Calculated properties

[ωB97M(2)//PBE0-D3(BJ)] gas-phase reaction Ti(NiPr2)4 → Ti(NHiPr)(NiPr2)3 + propene (remark: not checked against measurements): single-step enthalpy barrier at 298 K = 285.0 kJ mol⁻¹
[scalar-relativistic CCSD(T)] isolated neutral Fe–Pb atom pair, lowest-lying state found, measured from the free-atom dissociation limit (remark: not checked against measurements; lacks spin-orbit coupling, which matters here): E_int at R = 1.1 Å = 125.8 eV, E_int at R = 1.2 Å = 82.92 eV, E_int at R = 1.8 Å = 5.526 eV, E_int at R = 2 Å = 1.249 eV, E_int at R = 2.2 Å = -0.476 eV, E_int at R = 2.4 Å = -1.061 eV
[ωB97M-V//ωB97X-D3(BJ)] gaseous CoCl2(PMe3), name: dichloro(trimethylphosphine)cobalt (remark: the doublet is spin-contaminated, so the true gap may differ much): electronic energy of the doublet relative to the quartet = 0.44 eV
[PBEsol + Landauer transport] C interstitial at the asymmetric 64° (8 -9 1 12)/(3 2 -5 -18) grain boundary in hcp Ru, site ranked 2 of 106 by stability with a machine-learned interatomic potential (1 = most stable), 0.8 solute atoms/nm² (remark: the same calculation in r2SCAN missed its lab check on pure metals' clean boundaries): increase in resistance-area product over the clean boundary = 0.020 fΩ m², areal resistance = 0.712 fΩ m², mean electron reflection probability for incidence from the (8 -9 1 12) grain = 54.1 %, mean electron reflection probability for incidence from the (3 2 -5 -18) grain = 55.9 %, ballistic Landauer conductance per unit area = 0.7727 ×10¹⁵ S/m²
[RPBE//rev-vdW-DF2] reaction TiI4* + SiH3* → TiI3* + SiH3I* on Si/Ti-terminated C54-TiSi2(131) (axes a < b < c) (remark: the saddle has no imaginary mode on a rigid slab): activation energy Ea (reference: reactants adsorbed separately) = 1.21 eV
[rev-vdW-DF2] H-terminated Ge(100)-(2×1) (one H per dimer atom), band of the symmetric C-H stretch of CH3 bonded to N (mixed with the C-H stretch of CH2 bonded to C and N; the higher in wavenumber of 2 such; one mode per cell) at the reacting site after the step Ge-H* + Hf(NEtMe)4 → Ge-Hf(NEtMe)3* + HNEtMe, 1.3 nm² surface cell (remark: the product may have lower forms): average length of the stretching bonds = 1.108 Å
[r²SCAN ΔSCF on r²SCAN+rVV10 geometries] α-Al2O3 (0001) (hydroxylated, bridging OH: 15.3 nm⁻²), Ti atom (bonded to 4 I, and to 3 O of the surface) of intact adsorbed TiI4, adsorbed at an areal density of 0.73/nm² (remark: its lab check passed, but had no case like this; its calibration, in a metal, may not carry over; less sure, as electrons probably drifted into a level that the hole pulls down; less sure for a transition metal in a compound): Ti 2p3/2 core-level binding energy (CLBE, from the surface's pre-adsorption vacuum level, aligned to one measured peak) = 461.30 eV
[r²SCAN+rVV10] clean Si(001)-2×1, band of the wag of PH2 bonded to Ge (one mode per cell) at the reacting site after the step PH3(g) → PH2* + H* (at the two atoms of one dimer (bare Ge and bare Ge)), 2.4 nm² cell (remark: the product may have lower forms): harmonic vibrational frequency = 650 1/cm, harmonic frequency of the deuterated isotopologue (D replacing H) = 481 1/cm
[PBE0-D3(BJ)//ωB97X-D3(BJ)] gaseous Re(OH)3, name: trihydroxorhenium (remark: the singlet is spin-contaminated, so the true gap is probably about twice this): ΔE(triplet → singlet) excluding zero-point energy = 0.39 eV
[DD-r²SCAN] monoclinic InGaZnO4 [P2/m], substitutional Se impurity at the O site, ordered cation arrangement, at the O site with 1 Ga and 3 In nearest neighbours, mean distance 2.15 Å, net magnetization 1 μB in charge state +3 and 0 μB in charge state +2, metastable structure in charge state +2 (remark: it has rearranged away from the named sites; one charge is never the lowest (negative U); an unsure charge correction; such values missed their lab check): ΔE_rel at q = +3, initial geometry q = +2 = 1.01 eV, ΔE_rel at q = +2, initial geometry q = +3 = 1.88 eV
[LDA] wz-AlN with a cation-site Lu concentration of 16.7%, (0001) film, +2% biaxial strain, one Al40Lu8N48 SQS (remark: the same calculation in r2SCAN+rVV10 missed its lab check): electronic dielectric constant in the basal plane = 5.00, high-frequency dielectric constant parallel to the c axis = 5.22
[PBEsol] Pt2CuIn [P4/mmm] (remark: not checked against measurements): spin-summed Fermi surface area = 19.9 Å⁻², average Fermi velocity = 7.96 ×10⁵ m/s, Fermi-level DOS per atom = 0.261 states/(eV atom)